DFT results

LDA gives Ge3Si3N8 in R3 (-0.8% biaxial strain in the (0001) plane) a me* of 0.42 m₀.
rSCAN predicts that ZrAl₂BaO₆ in I-42m, #121 has a me* of 1.86 m₀.